DFT results

Within r²SCAN, tetragonal BaRh₂SnP (I4mm) is found to have an Im ε_inter at ħω = 0.5 eV of 22, an Im ε_inter at ħω = 0.75 eV of 20, an Im ε_inter at ħω = 1 eV of 19, an Im ε_inter at ħω = 1.25 eV of 20, an Im ε_inter at ħω = 1.5 eV of 15 and an Im ε_inter at ħω = 2 eV of 16. orthorhombic dicobalt silicide (Pnma) was studied in r²SCAN, where its Im ε_inter at ħω = 3 eV equals 11 and its Im ε_inter at ħω = 5 eV equals 7.8. Within r²SCAN, tetragonal Ag₃Au₁₂Zn (P4/mmm) is found to have an Im ε_inter at ħω = 3 eV of 8.2 and an Im ε_inter at ħω = 5 eV of 4.3. tetragonal ScZr₄N₄ (I4/m) was studied in r²SCAN, where its Im ε_inter at ħω = 3 eV equals 6.2 and its Im ε_inter at ħω = 5 eV equals 5.0. Within r²SCAN, La2FeCuN (P4/mmm) is found to have an Im ε_inter at ħω = 0.5 eV of 42, an Im ε_inter at ħω = 0.75 eV of 50, an Im ε_inter at ħω = 1 eV of 28, an Im ε_inter at ħω = 1.25 eV of 18, an Im ε_inter at ħω = 1.5 eV of 16 and an Im ε_inter at ħω = 2 eV of 14. Within r²SCAN, tetragonal CaCu₆As₄ (I4/mmm) is found to have an Im ε_inter at ħω = 3 eV of 11 and an Im ε_inter at ħω = 5 eV of 7.4. Within r²SCAN, La3RhIn3Si2 (P-62m) is found to have an Im ε_inter at ħω = 3 eV of 20 and an Im ε_inter at ħω = 5 eV of 7.0. monoclinic AgAu₅Sn₆ (C2/m) was studied in r²SCAN, where its Im ε_inter at ħω = 0.5 eV equals 133, its Im ε_inter at ħω = 0.75 eV equals 70, its Im ε_inter at ħω = 1 eV equals 42, its Im ε_inter at ħω = 1.25 eV equals 30, its Im ε_inter at ħω = 1.5 eV equals 21 and its Im ε_inter at ħω = 2 eV equals 13. orthorhombic La₃Ni₂Zn₂Si₄ (Immm) was studied in r²SCAN, where its Im ε_inter at ħω = 3 eV equals 11 and its Im ε_inter at ħω = 5 eV equals 8.4. Hf3Pt5 (P4/mmm) was studied in r²SCAN, where its Im ε_inter at ħω = 3 eV equals 13 and its Im ε_inter at ħω = 5 eV equals 16. tetragonal VW₄Cr (P4/mmm) was studied in r²SCAN, where its Im ε_inter at ħω = 3 eV equals 21 and its Im ε_inter at ħω = 5 eV equals 22. orthorhombic Sr₂MgAu₂Zn (Ibam) was studied in r²SCAN, where its Im ε_inter at ħω = 3 eV equals 4.7 and its Im ε_inter at ħω = 5 eV equals 4.6.